| compound | system | method | remark | quadrupole coupling C_Q of ⁷¹Ga [MHz] |
|---|---|---|---|---|
| amorphous In-Ga oxide (In:Ga = 1:5) | Ga atom (bonded to 4 O; to 5 O without the defect; 3.68 Å from the defect) at an O vacancy (charge +2; the missing O was bonded to 1 In and 2 Ga; nearest metals Ga at 2.1 Å, Ga at 2.3 Å, In at 2.4 Å, Ga at 3.1 Å and Ga at 3.2 Å) | LAK on r2SCAN geometries | such values missed their lab check; a learned potential made the glass; includes a lasting rearrangement of the glass | 19.5 |